Calculated properties

formula	symmetry	system	theory	remark	result
Al4NiAg3	R-3m	-	EAM (force field)	doubtful: it relaxed to a cell whose proportions differ from the given one's by over 8%	polycrystalline shear modulus in the Voigt-Reuss-Hill approximation 39.07 GPa; polycrystalline Young's modulus (Hill) 105.9 GPa; C11 186.1 GPa; C12 96.61 GPa; C13 86.83 GPa; C33 183.1 GPa
GaMn3(0001) slab	#194	6.1 Å film	SevenNet-0 (machine-learned potential)	-	surface energy 1.8 J/m²